rSCAN predicts that the point defect Mn_Si in thortveitite (Sc₂Si₂O₇) (1 in 6) has a net spin moment of the cell of 3 μB and a largest spin moment on one atom of 2.610 μB.

DFT (r2SCAN) gives Bi substituting for Se (next to 4 Cd) in Cd7HgS6Se2 in P3m1 (1 in 6) (remark: doubtful: the moment doesn't fit the electron count, so bands are partly filled on this k-mesh) a net spin moment of the cell of 0.755 μB and a largest spin moment on one atom of 0.231 μB.

DFT (r2SCAN) predicts that the neutral point defect Pb_S in MgPb₂SSe₂ in P3m1, No. 156 (24-atom cell) (remark: doubtful: the moment doesn't fit the electron count, so bands are partly filled on this k-mesh) has a net spin moment of the cell of 1.889 μB and a largest spin moment on one atom of 0.463 μB.

r2SCAN+rVV10 gives the point defect Ba_Rb in elpasolite Rb₂NaCrF₆ (1 in 6) a net spin moment of the cell of 10 μB and a largest spin moment on one atom of 2.937 μB.

r2SCAN+rVV10 gives the point defect Rh_Co in Mg₂Co₃CuO₈ in R3m, No. 160 (1 in 6) a net spin moment of the cell of 4 μB and a largest spin moment on one atom of 0.568 μB.

r2SCAN+rVV10 predicts that the neutral point defect V_Mg in LiMgFeO₃ in C2, No. 5 (36-atom cell) has a net spin moment of the cell of 2 μB and a largest spin moment on one atom of 3.985 μB.

DFT (PBEsol) gives the point defect Ti_Ba in BaCu₂O₂ in I4₁/amd, No. 141 (10% Ti) (remark: doubtful: the moment doesn't fit the electron count, so bands are partly filled on this k-mesh) a net spin moment of the cell of 0.889 μB and a largest spin moment on one atom of 0.549 μB.

DFT (PBEsol) gives the neutral point defect Tl_Cr in BaTl₂Cr₂O₈ in R3̄m, No. 166 (26-atom cell) (remark: doubtful: the cell isn't fully relaxed) a net spin moment of the cell of 0.250 μB and a largest spin moment on one atom of 0.061 μB.